| crystal | symmetry | system | functional | remark | formation energy [eV] |
|---|---|---|---|---|---|
| K2ScSbTe4 | P2/m | neutral Sc-on-Sb antisite, 32-atom cell, from the pure elements | r²SCAN | - | -3.49 |
| PtSnSe4 | P-3m1, trigonal | neutral Sn-on-Se antisite defect (site 1 of 4), 48-atom cell, from the pure elements | r2SCAN+D3(BJ) | - | 0.51 |
| RuNaRb2F6 | Fm-3m, cubic | neutral F vacancy, 30-atom cell, from the pure elements | SevenNet-0 (machine-learned potential) | - | 4.17 |
| InSc2S4 | I41/amd, tetragonal | neutral S vacancy, 28-atom cell, from the pure elements | r²SCAN | - | 2.83 |
| MgTiPdIn | P4mm | neutral Ti-on-In antisite, 32-atom cell, from the pure elements | r²SCAN | - | 0.26 |
| AgZrHf2N | P4/mmm, tetragonal | neutral Ag vacancy, 30-atom cell, from the pure elements | r2SCAN+SOC | doubtful: it includes the strain energy of another functional's geometry | 2.91 |
| Ni5PdSe8 | I-4m2, tetragonal | neutral Ni vacancy (4-fold site), 28-atom cell, from the pure elements | GGA-PBEsol | - | 0.70 |
| ZrHfCN | P3m1, trigonal | neutral C vacancy (site 2 of 3), 36-atom cell, from the pure elements | r²SCAN | - | 2.16 |
| Cr2VScO6 | R3, rhombohedral | neutral Sc-on-vanadium antisite defect, 40-atom cell, from the pure elements | r²SCAN | doubtful | -3.10 |
| AlGa3In3Sb7 | Cm, monoclinic | neutral Ga-on-Sb antisite defect (site 6 of 7), 42-atom cell, from the pure elements | DFT-LDA | doubtful: it includes the strain energy of another functional's geometry | 1.17 |
| MgHfPt14 | P4/mmm | neutral Pt vacancy (site 5 of 5), 32-atom cell, from the pure elements | GGA-PBEsol | - | 1.54 |
| ZnSrBaAs2 | Cmc21, orthorhombic | neutral Sr-on-Ba antisite defect, 30-atom cell, from the pure elements | r2SCAN+D4 | doubtful: it includes the strain energy of another functional's geometry | 0.17 |
| Ba2Au3Sn4Ge | P-4m2 | neutral Sn vacancy (site 2 of 3), 30-atom cell, from the pure elements | r²SCAN | - | 0.88 |
| ruthenium metal | R-3m, rhombohedral | neutral vacancy (site 2 of 2), 36-atom cell, from the pure elements | SOGGA | doubtful: it includes the strain energy of another functional's geometry | 3.29 |
| Cd3Pb3S5Se | P1, triclinic | neutral Cd-on-Pb antisite defect (site 2 of 3), 24-atom cell, from the pure elements | HSE | - | -0.11 |
| NbTaC2 | R3m, rhombohedral | neutral C vacancy (site 2 of 2), 28-atom cell, from the pure elements | PET-OMAD-S (machine-learned potential) | - | 1.47 |